Computed values

When the reaction phenol → C6H5O* + H* (by C-H scission) on bare Ru(0001) (1.01 nm² cell) is calculated with r2SCAN+rVV10, the QTAIM charge of the reacting Ru atom at the transition state is 0.10 e, the QTAIM charge of the reacting C atom at the transition state is -0.23 e and the QTAIM charge of the reacting H atom at the transition state is -0.06 e.